Computed values

polar o-Hf$_{0.5}$Zr$_{0.5}$O$_2$ with 9.38% of the cations replaced by Ti, stress-free, Zr$_{15}$Hf$_{14}$Ti$_3$O$_{64}$ SQS supercell, one configuration | r2SCAN+rVV10 | effective coordination number of O 3.3 | mean bond length of O 2.117 Å
amorphous In-Ga-Zn oxide (In:Ga:Zn = 4:1:1), In atom (neighbours O at 2.13, 2.14, 2.17, 2.27 and 2.34 Å; H at 1.85 Å; nearest metal In at 3.15 Å; 1.84 Å from the defect) at interstitial H (charge -1; as H on metal; nearest metals In at 1.8 Å, In at 1.9 Å, Zn at 3.1 Å, In at 3.3 Å and Ga at 3.3 Å) | r²SCAN (remark: such values missed their lab check, which had only other elements; a learned potential made the glass; usually not the lowest form at this charge) | quadrupole coupling C_Q of ¹¹⁵In 291 MHz | field-gradient asymmetry η 0.16
amorphous indium-gallium oxide (1:1 In:Ga), Ga atom (bonded to 4 O; 3.78 Å from the defect) at an O vacancy holding one H (charge +1; as H on metal; the missing O was bonded to 3 In; nearest metals In at 2.0 Å, In at 2.2 Å, In at 2.5 Å, Ga at 3.4 Å and In at 3.4 Å) | HSE06 on r2SCAN geometries (remark: such values missed their lab check; a learned potential made the glass) | quadrupole coupling C_Q of ⁷¹Ga 34.7 MHz
gas-phase dissociative ionization e⁻ + SiMe(NMe2)2 → Si(NMe2)2⁺ + CH3 + 2 e⁻ | CCSD(T)//ωB97X-D3(BJ) (remark: not checked against measurements) | thermochemical threshold energy at 0 K 9.22 eV